DFT results

## CuNbO3(CO2) (#147)
r2SCAN+rVV10 results
heat of formation: -1.8 eV per atom

## MnZr3N5 (P63/mmc)
r2SCAN results
heat of formation: -1.5 eV per atom

## Ru5B2 (#194)
r2SCAN results
heat of formation: -0.1 eV per atom

## BaCaPd2O5 (#2)
r2SCAN results
heat of formation: -1.7 eV per atom

## Ti4Te5 (#12), no spin
r2SCAN+rVV10 results
heat of formation: -0.8 eV per atom

## CoSi9 (P-3m1)
r2SCAN results
heat of formation: -0.1 eV per atom

## Nb3As4 (#12)
r2SCAN+rVV10 results
heat of formation: -0.7 eV per atom

## Ti3O5 (#9)
r2SCAN+U results
heat of formation: -3.2 eV per atom
experimental value: Ti3O5 (C2/m): formation enthalpy -2461 kJ/mol

## GeSe3 (#64)
r2SCAN+rVV10 results
heat of formation: -0.2 eV per atom

## Ga2Ti5N3 (#166)
r2SCAN results
heat of formation: -1.4 eV per atom

## Ti3B (P21/m)
r2SCAN results
heat of formation: -0.4 eV per atom

## Bi2Te3-type In2Te3 (#166), no spin
r2SCAN+rVV10 results
heat of formation: -0.4 eV per atom
experimental value: In2Te3 (F-43m): formation enthalpy -47 kcal/mol (298 K)

## Ni4Bi2S (#12)
r2SCAN+rVV10 results
heat of formation: -0.1 eV per atom

## CuPdO2 (#47)
r2SCAN+U results
heat of formation: -0.7 eV per atom

## LaHfSbO6 (#14)
r2SCAN+rVV10 results
heat of formation: -3.0 eV per atom

## In3B4 (#164)
r2SCAN results
heat of formation: 0.1 eV per atom

## ScAlNb2Te6 (P21/c)
r2SCAN+rVV10 results
heat of formation: -0.7 eV per atom

## CsCuFe2Se3S (#44)
r2SCAN results
heat of formation: -0.6 eV per atom

## Fe2Si (P-3m1)
r2SCAN results
heat of formation: -0.2 eV per atom
experimental value: Fe2Si (phase not stated): formation enthalpy -77.9 kJ/mol, or -0.269 eV/atom

## ErVGe (#129)
r2SCAN results
heat of formation: -0.7 eV per atom

## Ca4As6O19 (#197)
HSEsol results
heat of formation: -2.0 eV per atom

## MgMo2Se7 (#164)
r2SCAN+rVV10 results
heat of formation: -0.4 eV per atom

## K8Sr8Zr3Ti5Ru8O48 (#160)
r2SCAN results
heat of formation: -2.5 eV per atom

## Rh2Si3Bi (#11)
r2SCAN results
heat of formation: -0.3 eV per atom

## ZrFeAl4 (#129)
r2SCAN results
heat of formation: -0.4 eV per atom

## ReCoCu2AuGe (#11)
r2SCAN results
heat of formation: 0.1 eV per atom

## MgSc2S4 (#12)
r2SCAN results
heat of formation: -2.0 eV per atom

## NiGaO3 (Imma)
r2SCAN+U results
heat of formation: -1.5 eV per atom

## HfN (#194), no spin
r2SCAN results
heat of formation: -1.8 eV per atom
experimental value: HfN (cubic, Fm-3m): formation enthalpy -88.24 kcal/mol

## MnO2 (I41/amd)
r2SCAN+U results
heat of formation: -1.7 eV per atom
experimental value: MnO2 (Braunstein): formation enthalpy -520 kJ/mol, or -1.8 eV/atom (298 K)

## Sc2HfN (#194)
r2SCAN results
heat of formation: -1.0 eV per atom

## Ge3Se4 (#227)
r2SCAN+rVV10 results
heat of formation: -0.1 eV per atom